Within rev-vdW-DF2, the SiH2Cl adsorbate on a C54-type TiSi2(111) slab with Si termination and 1.7 preadsorbed C6H6 per nm² (lateral cell area: 1.82 nm²) is found to have a shortest Si–Ti bond length between adsorbate and surface of 2.65 Å, a shortest silicon-silicon bond from adsorbate to surface of 2.83 Å, a Si–H bond distance in the adsorbate of 1.51 Å and a Si–Cl bond distance in the adsorbate of 2.17 Å.